We ran DFT-PBEsol on Hg₃ZnS₂Se₂ (space group Cm, #8) and found that its E_form is -0.30 eV/atom. When CuO (space group Cmce, #64) is calculated with r2SCAN+rVV10, the electronic DOS in a window of about ±0.4 eV centered on the Fermi energy is 0.681 states/eV per atom.